## K5PdO2I (P4/mmm), neutral I vacancy, 36-atom cell
EV93 results
net spin moment of the cell: 1 μB
largest spin moment on one atom: 0.015 μB

## RbK2Cu3As2 (R-3m), Sn substituting for As, 1 in 8
WC results
remark: doubtful
net spin moment of the cell: 0.391 μB
largest spin moment on one atom: 0.136 μB

## tetragonal Rb2ZnGeSe4 (I-42m, no. 121), phosphorus replacing selenium (P_Se), 1 in 16
BEEF-vdW results
net spin moment of the cell: 0.998 μB
largest spin moment on one atom: 0.334 μB

## monoclinic Ba3WO5Cl2 (P21/m, no. 11), neutral copper interstitial defect (Cu_i), 44-atom cell
r2SCAN+D3(BJ)-ATM results
net spin moment of the cell: 1 μB
largest spin moment on one atom: 0.383 μB

## stannite AZTS, magnesium replacing tin (Mg_Sn), 1 in 4
DD-PBE0 results
remark: doubtful
net spin moment of the cell: 2 μB

## Co2P2O7 (P21/c), neutral O vacancy (site 3 of 4), 44-atom cell
r²SCAN results
remark: not the ground state
net spin moment of the cell: 24 μB
largest spin moment on one atom: 2.672 μB

## carborundum (SiC), phosphorus replacing silicon (P_Si) in a sheet, 4.17% P
WC results
net spin moment of the cell: 0.998 μB
largest spin moment on one atom: 0.168 μB

## Ca2Al2O5 (Ima2), Sc substituting for Ca, 1 in 8
r²SCAN results
net spin moment of the cell: 1 μB
largest spin moment on one atom: 0.371 μB